Simulation summary

Compound; Case; Method; Remark; Result
H-terminated Si(001)-(2×1) with a subsurface P neighbour (one atom, just below the reaction site); "reaction Ge2H6(g) + H* → GeH3* + GeH4(g) (exchange with a surface group; the two bonds swap partners) at a surface Si atom, 2.36 nm² surface cell"; r2SCAN+rVV10; -; length of the newly formed Ge-Si bond in the product 2.38 Å
amorphous WO3 with 4.1 OH/nm² (model of the native oxide on W); "reaction [C4H12NSi]H* + MoCl5 → [C4H12NSi]MoCl4* + HCl at a full inhibitor layer of bis(dimethylamino)dimethylsilane (bound by SiMe2(NMe2)2 + 2 H* → SiC4H13N* + C2H7N; 2.0 per nm²), lateral cell area 1.46 nm², under 10 Pa of gas"; transition-state theory on HSE06-D3(BJ)//r2SCAN+rVV10; "not checked against measurements; a product has no bond to the surface, and might desorb; one patch of a glass that a learned potential made; other bonds change too; the reference layer relaxed to a lower form; with estimated vibrations"; "log10 of net reaction events per site per second at 250 °C, disregarding competing reactions 3.9; log10 of net reaction events per site per second at 400 °C, disregarding competing reactions 3.3; log10 of net reaction events per site per second at 550 °C, disregarding competing reactions 2.8"
gas-phase dissociative ionization e⁻ + CuCl(PMe3) → Cu(PMe3)⁺ + Cl + 2 e⁻; -; B2GP-PLYP-D3(BJ)//ωB97X-D3(BJ); not checked against measurements; reaction threshold energy from thermochemistry at 0 K 10.28 eV
bixbyite indium sesquioxide; migration of the gallium interstitial, path: the lowest for long-range travel, charge +3; hybrid DFT (HSE06); "a rival form or path lies close; not checked against measurements"; "lowest principal value of the elastic dipole difference, saddle point minus orientation-averaged ground state (positive = expansive) -13.8 eV; middle principal value of the elastic dipole difference between the transition state and the orientational average of the ground state, positive for expansion -0.1 eV; max. principal value of the migration dipole tensor, transition state minus orientational average of the ground state (> 0 for expansion) 1.6 eV"
aqueous conversion of [Ga(C2H8N2)2(H2O)2]³⁺ (octahedral, singlet, ligand bound by 4 amine N) to [Ga(C2H8N2)(C2H9N2)(OH)(H2O)2]³⁺ (octahedral, singlet, ligand bound by 3 amine N, protonated at amine N); "balanced by liquid water; ligand, in any protonation state: ethylenediamine"; ωB97M-V/SMD//B3LYP-D4 with 12 explicit outer waters and a learned potential's vibrations; "not checked against measurements; unsure by about 10 kJ/mol"; standard ΔG at 25 °C 4.0 kJ/mol
the reaction MoNF5* → MoF5* + N* on Mo/N-terminated β-Mo2N(001); -; RPBE//rev-vdW-DF2; -; Ea from the adsorbed reactant 0.80 eV
Sc/F co-substituted polar orthorhombic HfO2, Sc at 3.12% of the cation sublattice and F at 1.56% of the anion sublattice; fully relaxed, one Hf31ScO63F special quasirandom structure (SQS), single-domain, x_1 along the long axis and x_3 along P, with P referenced to fluorite; hybrid DFT (HSE06); not checked against measurements; "elastic constant C44 98 GPa; elastic constant C55 91 GPa; elastic constant C66 133 GPa"
electron-impact fragmentation of FeI(CO)4 gas into the anion FeI(CO)3⁻ and the cation CO⁺; -; PBE0-D3(BJ)//ωB97X-D3(BJ); "not checked against measurements; the double hybrid and the other functionals disagree; a ground state's spin is unsure"; reaction threshold energy from thermochemistry at 0 K 12.37 eV
CH2C(CH2)NCCHN* → CH2C(CH2)NC* + HCN* on Ni-terminated δ-Ni2Si(100) (b < a < c); -; harmonic transition-state theory on r2SCAN+rVV10//rev-vdW-DF2; the same calculation in rev-vdW-DF2 missed its lab check on barriers; "log10 of the forward rate constant in s⁻¹ at 200 °C 2.0; log10 of the forward rate constant in s⁻¹ at 300 °C 4.1; log10 of the forward rate constant in s⁻¹ at 400 °C 5.6; log₁₀(k_−1/s⁻¹), reverse step, per site with θ = 1 for each reacting adsorbate, T = 300 °C 3.5"
wz-AlN:Mg,Ti with 16.7% Mg and 16.7% Ti as percentages of all cation sites; σ = 0, single SQS configuration, Al32Mg8Ti8N48; DFT (r2SCAN); the same calculation in HSE06 missed its lab check; calculated band gap (counting any defect levels) 1.82 eV
elementary step HCOOH* → HCOO* + H* on C-covered Rh(111) with 4.0 preadsorbed C atoms per nm²; surface cell area 1.01 nm²; optB88-vdW//rev-vdW-DF2; "the same calculation in rev-vdW-DF2 missed its lab check on clean surfaces' barriers; any barrier to entering the layer is left out"; transition-state energy relative to the gas-phase reactant -0.16 eV
Cl-Si(111) with one Si-Cl bond on each topmost Si atom; recoil ejection of SiCl from the surface, kick 50° from the outward normal at a random open azimuth to the group SiCl as a whole, which has 3 Si-Si bonds to the surface and whose Si lies 2.06 Å below the highest atom, 1.15 nm² cell at 0 K; DFT (r2SCAN); -; "mean length of its Si-Si bonds to the surface (before the kick) 2.35 Å; Si-Cl bond length within the group (before the kick) 2.06 Å; total QTAIM charge of the group prior to recoil 0.04 e"